CrB-type SrSi in Cmcm, (001) surface, 6.1 Å film
functional: PBE
workfunction: 3.0 eV

BaGa2As2 in P21/c, (010) surface, 9.9 Å film
functional: HSE06@PBE
electron affinity χ: 2.5 eV

Ga1 In2 Sb3 in P3m1, No. 156, Mg at the Ga position, sublattice concentration 1/4
functional: r2SCAN
substitution energy E_sub: -0.1 eV

C1 N2 Nb1 Ta2 in Amm2, No. 38
functional: PBEsol
remark: doubtful: it includes the strain energy of another functional's geometry
ΔHf: -1.2 eV atom⁻¹

As1 Nb1 P1 Ta1 in Imm2, No. 44
functional: PBEsol
density of states N(E) averaged over approximately EF ± 0.2 eV: 0.144 states/eV per atom

(11-20)-oriented Hg2 S1 Se1 surface in P3m1, No. 156, t_film = 8.5 Å
functional: PBE
ionization potential (IP): 5.5 eV

Al6As2PSb3 in P31m, neutral As vacancy, 36-atom cell
functional: LAK
remark: doubtful
net spin magnetization integrated over the cell: 0.250 μB
max. atomic spin moment ms: 0.016 μB

(1 0 0)-oriented Ge1 Si1 Ti2 surface in C2/m, No. 12, t_film = 8.9 Å
functional: WC
remark: doubtful: it includes the strain energy of another functional's geometry
surface energy σ: 1.3 J m-2

Cd2 S1 Se1 Te1 Zn1 in Pmm2, No. 25, N at the S position (next to 2 Cd and 2 Zn), sublattice concentration 1/4
functional: PBEsol
remark: doubtful
net spin magnetization integrated over the cell: 0.000 μB
max. atomic spin moment ms: 0.000 μB

(0 1 0)-oriented Mo1 W3 surface in Cmmm, No. 65, t_film = 6.7 Å
functional: r2SCAN+SOC
workfunction: 4.9 eV

(11-20)-oriented Li1 Na3 S4 surface in P-6m2, No. 187, t_film = 6.5 Å
functional: PBE+D3(BJ)
ionization potential (IP): 4.2 eV

S2 W1 in P63/mmc, No. 194, isolated sheet, thickness of 4 layers
functional: PBE+D3(BJ)
average nearest-neighbor distance: 2.408 Å
z_max − z_min of the atomic positions: 21.41 Å
average spacing between neighboring layers: 6.085 Å

tetragonal MoSi2
functional: PBEsol
ρλ along the c-axis: 42.17 10⁻¹⁶ Ω m²

Ni2AuBi in Fm-3m, (110) surface, 6.7 Å film
functional: PBEsol
workfunction: 4.6 eV

N2 Sc1 Y1 in P4/mmm, No. 123
functional: PBE
remark: without LO-TO splitting
highest phonon wavenumber at q = 0 (without LO–TO splitting): 514 cm^-1

(0 1 0)-oriented FeB-type YNi surface, t_film = 4.1 Å
functional: PBEsol
remark: doubtful
density of states N(E) averaged over approximately EF ± 0.2 eV: 0.466 states/eV per atom

Na2ZnGeO4 in C2/m, (010) surface, 7.6 Å film
functional: SevenNet-l3i5 (machine-learned potential)
surface energy σ: 0.8 J m-2

Hf1 Si1 Te1 in P4/nmm, No. 129, neutral Te-on-Si antisite, vs. pure elements, 24 atoms/cell
functional: r2SCAN+D3(BJ)
ΔEf: 0.9 eV

(11-20)-oriented Cd1 Mg1 Se2 surface in P3m1, No. 156, t_film = 4.3 Å
functional: PBE
electron affinity χ: 3.6 eV

(11-20)-oriented Pb2 S1 Te1 surface in R-3m, No. 166, t_film = 6.7 Å
functional: r2SCAN
average nearest-neighbor distance: 2.930 Å
vertical distance between the film's topmost and bottommost nuclei: 4.753 Å
shortest interatomic distance d_min: 2.788 Å

Hg2 S2 Se1 Zn1 in P1, No. 1
functional: PBEsol
formation energy referenced to the Cm phases of Hg3S2Se and Zn3S2Se: 9.109 meV per atom

C1 Ge1 Si1 Sn1 in P3m1, No. 156, neutral Sn-on-Ge antisite, vs. pure elements, 36 atoms/cell
functional: PET-MAD-S 1.6 (machine-learned potential)
ΔEf: 1.1 eV

(11-20)-oriented WZ GaAs surface, t_film = 6.0 Å
functional: PET-OMat-S (machine-learned potential)
surface energy σ: 0.5 J m-2
experiment: GaAs (F-43m): surface energy 0.87 J/m² ((110) face, fracture energy, fracture experiments)

Ca1 Cd1 Mg3 O5 in Imm2, No. 44
functional: PBEsol
volume: 11 A^3/atom